First-principles data

compound, case, theory, remark, activation energy relative to the separately adsorbed reactants [eV]
reaction Rh(cod)(Cp)* + O* → Rh(cod)* + cyclo[CH(O)CHCHCHCH]* on Rh(111) precovered with 5.1 O per nm², "1.57 nm² cell, cod: 1,5-cyclooctadiene", r²SCAN+rVV10//rev-vdW-DF2, "the same calculation in rev-vdW-DF2 missed its lab check on clean surfaces' barriers; the path may rise further; only an estimate, as no saddle converged; the slab's lower magnetic state isn't used", 1.23
surface reaction CH3C(ads) + O(ads) → CH2C(ads) + OH(ads) on Mo(321), -, rev-vdW-DF2, this method missed its lab check, 1.20
the reaction Ru(dmpd)2* + H* → Ru(dmpd)* + Hdmpd* on Ru(0001) precovered with 5.0 H per nm², "1.59 nm² cell, Hdmpd: 2,4-dimethyl-1,3-pentadiene, dmpd: 2,4-dimethylpentadienyl", r²SCAN+rVV10//rev-vdW-DF2, "the same calculation in rev-vdW-DF2 missed its lab check on clean surfaces' barriers; the search may have missed a lower arrangement of the layer; the barrier may be too low, as DFT didn't follow the whole path; DFT didn't follow the whole path", 0.88
MoNF* + H* → MoN* + HF* on the Mo/N-terminated β-Mo2N(001) surface, -, rev-vdW-DF2, "this method missed its lab check; the saddle is only one stage's, and another may be higher; DFT didn't follow the whole path", 2.18
surface reaction CCHCHCHCHC(ads) + O(ads) → CCHCHCHCC(ads) + OH(ads) on Ir(111), -, RPBE//rev-vdW-DF2, -, 1.64